Calculated properties

Bi6Pb3Ca3Te16 (space group R-3m)
functional: r²SCAN+rVV10
formation energy from the elements: -0.60 eV per atom

Hf12N15H (space group R3)
functional: r²SCANh
formation energy from the elements: -1.67 eV per atom

Hf3BN (space group P21/m)
functional: r2SCAN meta-GGA
formation energy from the elements: -1.18 eV per atom

KMg2BF8 (space group C2/m)
functional: r2SCAN meta-GGA
formation energy from the elements: -3.46 eV per atom